{"formula": "ZrMn6Ge6", "sg": "P6/mmm", "xc": "r2SCAN", "formation energy per atom [eV/atom]": -0.28}
{"formula": "Au3In2Sn2", "sg": "C2/m", "xc": "r2SCAN", "formation energy per atom [eV/atom]": -0.13}